Compound	Symmetry	Case	Functional	Remark	Result
Bi3In2GaSe6Te3	-	freestanding sheet	r2SCAN+D3(BJ)	doubtful	ionization potential 5.2 eV
tetragonal LiAgH2	I41/amd	-	LDA	-	mean atomic volume 9 Å^3/atom